Calculated properties

When Sr2TiNbO6 in P4/mmm (-1% biaxial strain in the (001) plane) is calculated with rev-vdW-DF2, the N(E) within ~0.2 eV of EF is 0.196 states/eV per atom. When In₂NP in #156 (-0.8% uniaxial strain along [1-100]) is calculated with PBE+D3, the N(E) within ~0.2 eV of EF is 0.126 states/eV per atom, the ΔE vs. the undeformed cell is 0.328 meV atom⁻¹ and the axial stress under uniaxial loading (tensile positive) is -0.644 GPa. Measurements on Pd (Fm-3m) find a plasma energy of 6.5 eV (crystalline, Drude fit). When fcc Pd is calculated with vdW-DF-C09, the N(E) within ~0.2 eV of EF is 2.119 states/eV per atom, the average Fermi velocity is 2.899 10⁵ m/s, the orientationally averaged unscreened plasma frequency is 7.369 eV and the (ρλ)_avg over directions is 4.195 10⁻¹⁶ Ω m². Experiment gives Mo (Im-3m) a shear modulus of 117 GPa (297 K), a Young's modulus of 325 GPa (bcc), a C11 of 463.7 GPa (bcc, 298 K) and a C12 of 176 GPa (bcc). We ran PBEsol on Mo in #229 and found that its N(E) within ~0.2 eV of EF is 0.627 states/eV per atom, its average Fermi velocity is 7.937 10⁵ m/s, its arithmetic mean of the Voigt and Reuss shear moduli is 124.9 GPa, its Hill-averaged Young's modulus is 326.3 GPa, its elastic stiffness constant C11 is 494.1 GPa and its elastic stiffness constant C12 is 175.3 GPa. We ran r2SCAN on Co₃PdSi₄ in #146 (+1.5% uniaxial strain along [0001]) and found that its N(E) within ~0.2 eV of EF is 0.417 states/eV per atom, its ΔE vs. the undeformed cell is 2.086 meV atom⁻¹ and its axial stress under uniaxial loading (tensile positive) is 3.810 GPa. When Cu₂AuAg in #25 (-1% biaxial strain in the (001) plane) is calculated with PBE+D3, the N(E) within ~0.2 eV of EF is 0.276 states/eV per atom and the average Fermi velocity is 9.591 10⁵ m/s. When ScNbInC in #187 is calculated with PBEsol, the N(E) within ~0.2 eV of EF is 0.383 states/eV per atom. When HfTi₃NbN₅ in #160 (+1% biaxial strain in the (0001) plane) is calculated with r2SCAN, the N(E) within ~0.2 eV of EF is 0.415 states/eV per atom.